{"compound": "CoReB", "space_group": "#62", "method": "r2SCAN meta-GGA", "volumetric mass density [g/cm^3]": 14.48, "energy above the convex hull of competing phases [meV per atom]": 27, "E_coh per atom [eV per atom]": 6.37, "total density of states (TDOS) at EF [per eV per atom]": 0.62}